First-principles data

formula	symmetry	system	functional	remark	result
the aqueous cleavage of the Ge-Ge bond of Ge(GeH3)(OH)2-GeH3 (a cluster model of germanium) by water (helped by F⁻)	-	3 further explicit waters, etchant at 1 mol/L, direct path with no adduct	PBE0-D3(BJ)/SMD//B3LYP-D4	this method missed its lab check; ωB97M-V's barriers for Ge and SiGe are far above those from measured etch rates	Gibbs free energy of activation ΔG‡ at 25 °C for the greatest climb from the reactants or any previously reached minimum 112.6 kJ/mol; lg(k/s⁻¹) per bond from Eyring theory at 25 °C and c(etchant) = 1 mol/L -6.9
Ta adatom on Al(111)	-	-	DFT (PBEsol)	the same calculation in r2SCAN+rVV10 missed its lab check on barriers; the search for paths was incomplete; a saddle lies slightly off the traced path	adatom migration barrier for hopping in the most favourable direction 0.098 eV; activation energy for adatom exchange with a surface atom 0.228 eV
hafnon (HfSiO4)	-	V_Hf, charge 0, atom: O with 1 O at 1.49 Å and 1 Si at 1.70 Å, 1.9 Å from the defect	PBEsol ΔSCF on r²SCAN geometries	such values missed their lab check; less sure, as charge may have moved towards the hole	O 1s XPS chemical shift relative to the defect-free host 1.64 eV
the product complex of the gas-phase ligand exchange RhCl3 + BH3 → RhHCl2 + BH2Cl	-	singlet	PW6B95-D3(BJ)//ωB97X-D3(BJ)	not checked against measurements; a ground state's spin is unsure	relative enthalpy ΔH at 298 K (isolated reactants taken as zero) -234.7 kJ/mol
ZB InP	-	Ti_In	DD-RSH-CAM	this method missed its lab check on levels	FWHM at 300 K of the luminescence from electron capture by a centre of charge +1 0.27 eV
dissociative electron ionisation of an isolated MoF3Cl2 molecule into MoF2Cl2⁺, atomic fluorine and 2 outgoing electrons	-	-	PBE0-D3(BJ)//ωB97X-D3(BJ)	not checked against measurements	minimum energy thermochemically required for the reaction at 0 K 12.65 eV
gas-phase reaction MoOF4 + SiH3OSiOSiH3 → MoO(SiF(OSiH3)2)F3	-	second reactant: a molecular model of a twofold Si, which is a silylene; surface modeled: silica	ωB97X-D3(BJ)	-	R_Mo–F (reacting bond in reactant 1) 1.84 Å; Mayer bond order of the reacting Mo-F bond in the first reactant 0.90; Hirshfeld charge q_Mo in reactant 1 1.13 e
reaction Hf(HI)N* → HfN* + HI* on Hf/N-terminated HfN(100)	-	-	optB88-vdW//rev-vdW-DF2	the same calculation in rev-vdW-DF2 missed its lab check; the program warned about an electronic state; freeing the products takes more than this barrier; the saddle is mainly another motion than the bond's breaking; a reactant or product has no intact minimum	reaction barrier measured from the adsorbed reactant 0.25 eV
the reaction C2H6* → C2H5* + H* on Si-terminated PtSi(011) (axes b < a < c)	-	-	r²SCAN+rVV10//rev-vdW-DF2	not checked against measurements	reaction energy relative to isolated adsorbed species, without coadsorbate interactions -1.39 eV
Hf0.5Zr0.5O2 (polar orthorhombic, No. 29) doped with Ga on 6.25% of cation sites and F on 3.12% of anion sites	-	zero stress, single Hf15Zr15Ga2O62F2 SQS, homogeneous polarization switching via the tetragonal phase	r²SCAN+rVV10	this method missed its lab check; the tetragonal structure is distorted; real films switch at far lower fields	ideal coercive field from the steepest point of the switching energy profile, forward 12.7 MV/cm; intrinsic coercive field from the maximum slope of the switching path, backward 8.9 MV/cm
gas-phase reaction Sn(nPr)4 → Sn(nPr)3 + nPr	-	-	PBE0-D3(BJ)	-	enthalpy of bond dissociation at 298 K 268.5 kJ/mol; reaction entropy change at 298 K, 1 bar 231 J/(mol K)
gaseous GaBr3(NCMe)⁺	-	doublet, cation of: (acetonitrile)tribromogallium	ωB97X-D3(BJ)	-	center-to-ligand d_min(Ga–Br) 2.219 Å; longest center-to-ligand Ga–Br distance 2.353 Å; distance between the gallium and nitrogen atoms 1.974 Å; minimum bond angle θ(Br–Ga–Br) 76 deg; maximum Br-Ga-Br angle 127 deg; Br-Ga-N bond angle (min.) 106 deg
wurtzite Al0.75Sc0.25N with compensating vacancies on 2.08% of the cation sites and compensating vacancies on 2.08% of the N sites	-	stress-free, one quasi-random Al35Sc12N47 cell	DFT (PBEsol)	the same calculation in HSE06 missed its lab check	theoretical band-gap energy (counting any defect levels) 1.33 eV
the reaction cyclo[CH2CH2CH2CH2CH2]* → cyclo[CH2CH2CH2CH2CH]* + H* on Ir(111)	-	-	RPBE//rev-vdW-DF2	-	TS energy vs. gas-phase reactant 1.16 eV
non-crystalline In-Ga oxide of metal composition In:Ga = 2:1	-	O atom (bonded to 3 In at 2.08 to 2.26 Å), non-defective cell, melt-quench realization 2	DFT (r2SCAN)	such values missed their lab check; a learned potential made the glass	¹⁷O quadrupole coupling C_Q (eQV_zz/h) 5.23 MHz; EFG tensor asymmetry 0.42
wet-etch step in which HCl in water breaks the Ti-O bond of the TiO2 cluster model TiF3-OTi(OH)3	-	3 additional explicit water molecules, 1 M preassociated etchant, incoming ligand binds to the metal first	ωB97M-V/SMD//B3LYP-D4	this method missed its lab check; includes the metal's uptake of water; the metal may hold too few waters; forms with a further bridge, which can be much lower, were left out	Gibbs free energy of the product complex relative to the separated reactants at 25 °C -18.4 kJ/mol
gaseous HfI4	-	name: hafnium tetraiodide	ωB97M-V without VV10//ωB97X-D3(BJ)	not checked against measurements	static isotropic electronic polarizability α_iso 26.7 Å³
O_i in a-InGaZnO4 (quench rate 3 K/ps)	-	at a site where it rests at charge 0 as a peroxide ion, with O bonded to Zn at 1.97 Å, Ga at 2.11 Å, In at 2.29 Å, and O bonded to Zn at 2.08 Å, Zn at 2.14 Å, Fermi level at the conduction band minimum, against ½O2	DD-PBE0	a learned potential made the glass; not checked against measurements, and a related check on crystals missed; one site in one model; includes a lasting rearrangement of the glass	charged-state formation energy (q = 0) 1.14 eV
bond scission of adsorbed CH3CH that gives CH3C* and H* on ruthenium (10-15)	-	-	rev-vdW-DF2	-	r(C···H) of the scissile bond in the transition structure 1.47 Å; magnitude of the imaginary frequency at the transition state in the rigid-slab approximation 610 cm^-1; net Bader charge on the adsorbate in the activated complex -0.43 e; ZPVE correction to the forward barrier height -0.11 eV
isolated neutral N–Os atom pair	-	lowest-lying state found, measured from the free-atom dissociation limit	scalar-relativistic MP2	not checked against measurements; lacks spin-orbit coupling, which matters here	E_int at R = 1.4 Å -4.687 eV; E_int at R = 1.5 Å -6.165 eV
amorphous SiO2 surface bearing 4.1 OH groups per nm²	-	tetrakis(dimethylamido)hafnium adsorbed on a full inhibitor layer of butyl(dimethylamino)dimethylsilane (bound by SiMe2(nBu)(NMe2) + H* → SiC6H15* + C2H7N; 2.1 per nm²), 10 Pa gas pressure, 1.45 nm² cell	transition-state theory on HSE06-D3(BJ)//r²SCAN+rVV10	not checked against measurements; one patch of a glass that a learned potential made; the slab has a lower form; with estimated vibrations	base-10 logarithm of the equilibrium fractional coverage of the intact adsorbate at 250 °C, without reactions -7.3
β-Si3N4(0001) with 6.0 × 10^14 cm⁻² NH2 and 6.0 × 10^14 cm⁻² NH	-	etch step (*N)2(*NH)SiF + FNO(g) → (*N)2SiF2 + *NH(NO) (FNO breaking the Si-N back bond (to *NH)), periodic surface cell, 1.50 nm² in area	HSE06-D3(BJ)//r²SCAN+rVV10 with a ωB97M-V cluster correction	r2SCAN+rVV10 missed its lab check on barriers; a lower path may exist	E(TS) − E(adsorbed state) 1.35 eV; E_TS relative to the separated reactants 1.23 eV; reverse reaction barrier 0.42 eV; overall activation barrier (maximum energy increase from any state to a subsequent one) 1.61 eV
bare Cu(111)	-	reaction [C6H6N]* + SiH2I2 → I* + [C6H6N]SiH2I at a full inhibitor layer of aniline (bound by aniline → C6H6N* + ½ H2; 5.4 per nm²), less one molecule per cell,, 1.48 nm² cell, gas at 10 Pa	transition-state theory on rev-vdW-DF2//r²SCAN+rVV10	not checked against measurements; from a constrained structure, not a true saddle; the top may be a constrained point on the way into the layer; with estimated vibrations	activation energy of the reaction from the adsorbed state, from the local Arrhenius slope at 400 °C 1.06 eV; log10 of the forward rate constant from the adsorbed state (s⁻¹) at 400 °C 6.2; log10 of the reverse rate constant in s⁻¹ at 400 °C -7.9; log10 of the reaction probability at 400 °C -9.1
Hf0.5Zr0.5O2 in the polar orthorhombic phase (space group Pca2_1, No. 29) with uncompensated V_O on 1.56% of O sites	-	(001) film, in-plane biaxial strain -2%, a single quasi-random Hf16Zr16O63 configuration	r²SCAN+rVV10	-	cell volume per cation 32.55 Å³; average anion off-centering along the polar direction, relative to the fluorite sites 0.309 Å; average in-plane stress (positive = tensile, negative = compressive) -10.1 GPa
amorphous In-Ga-Zn-O (In:Ga:Zn = 2:1:1)	-	O atom (bonded to 4 In; 3.93 Å from the defect) at interstitial H (charge +1; as a hydroxyl; nearest metals In at 2.4 Å, In at 2.5 Å, Ga at 2.6 Å, In at 2.8 Å and In at 3.0 Å)	LAK on r²SCAN geometries	such values missed their lab check; a learned potential made the glass; the sign means little, as η is near 1	¹⁷O quadrupole coupling C_Q (eQV_zz/h) -1.73 MHz
hydroxylated monoclinic HfO2 (-111) facet with 2.3 terminal OH and 2.3 μ-OH groups per nm²	-	C atom (in C9H17HfN2O3; bonded to H, O and 2 C; one of 2 alike) of the adsorbed product of the step O-Hf(C5H5)(NMe2)2* + O3 → O-Hf(NMe2)2(C5H5O3)* (earlier: HfCp(NMe2)3 binds at O-H and loses NMe2 as HNMe2), at a coverage of 0.76/nm²	r²SCAN on r²SCAN+rVV10 geometries	the product may have lower forms	C Bader charge (ground state) 0.49 e; Bader charge on core-ionised C, counting the hole's positive charge -0.55 e; Bader electron gain ΔN of the adsorbate in response to core ionization (overestimates the transferred charge) 0.14
Si(100)-(2×1), with one F on each dimer atom	-	Zr atom (in Cl3Zr; bonded to 3 Cl, and to 3 F of the surface) of reacted ZrCl4 (split into Cl3FZr (with F from the slab, on F) and Cl (on Si)), coverage 0.85 per nm²	r²SCAN on r²SCAN+rVV10 geometries	other products may be lower; less sure, as electrons probably drifted into a level that the hole pulls down	Bader charge on core-ionised Zr, counting the hole's positive charge 2.44 e; Bader electron gain ΔN of the adsorbate in response to core ionization (overestimates the transferred charge) 0.26
the gas-phase reaction TeMe(tBu) → TeMe + tBu	-	-	PBE0-D3(BJ)	spin-orbit coupling is treated only roughly	enthalpy of bond dissociation at 298 K 185.6 kJ/mol; reaction entropy change at 298 K, 1 bar 182 J/(mol K)
the gas-phase reaction Sn(SiCl3)Cl3 → SnCl3 + SiCl3	-	-	a collision-limit estimate on r²SCAN-D4//PBE0-D3(BJ)	not checked against measurements	log10 of the upper limit to the high-pressure-limit rate constant (s⁻¹) at 200 °C -5.4; log10 of the upper limit to the high-pressure-limit rate constant (s⁻¹) at 300 °C -1.0; log10 of the upper limit to the high-pressure-limit rate constant (s⁻¹) at 400 °C 2.1
CuAu-ordered GaAlAs2	P-4m2	Hf on Al's site, an ordered alloy	hybrid DFT (HSE06)	this method missed its lab check on levels	zero-phonon energy for hole capture at a centre of charge 0 1.45 eV; reorganization energy for hole capture by the q = 0 defect 0.09 eV; free-to-bound emission peak (radiative hole capture, initial q = 0) 1.36 eV; emission bandwidth at 300 K for hole capture by a center of charge 0 0.16 eV
substitutional Sb at the Ni site 0.3 Å below the Ni/Si-terminated NiSi(111) surface	-	off-site relaxation of Sb, indices for a cell with b < a < c	RPBE on rescaled rev-vdW-DF2 geometries	the same calculation in rev-vdW-DF2 missed its lab check on pure metals	substitutional formation energy E_f (μ_Sb from gaseous SbH3 minus 3/2 H2, μ_Ni from ferromagnetic solid Ni) -0.53 eV
clean (100)-oriented TiN surface	-	(2,4-dimethylpentadienyl)(ethylcyclopentadienyl)ruthenium adsorbed on a full inhibitor layer of acetic acid (bound by AcOH → C2H3O2* + ½ H2; 5.6 per nm²), less one molecule per cell,, 1.78 nm² of surface per supercell	r²SCAN+rVV10	not checked against measurements	energy change on adsorption of the intact molecule (negative if bound) -1.28 eV